We ran r2SCAN on Mn3V2Ta (P4/mmm) and found that its near-Fermi-level density of states (DOS, window half-width ≈ 0.4 eV) is 0.375 states/eV per atom.
When a neutral Si-on-C antisite in GeSiC (P-3m1) (24-atom supercell, referenced to the pure elements) is calculated with r2SCAN, the formation energy E_f is -0.49 eV.
We ran HSE06 on barium cobaltate(010) (Cmcm) (9.6 Å thick layer) and found that its VBM depth below vacuum is 5.15 eV.
We ran HISS on Rh9BiP5 (P1) (middle pair) (remark: doubtful: it includes the strain energy of another functional's geometry) and found that its defect pairing energy (negative when pairing is favourable) is 0.467 eV.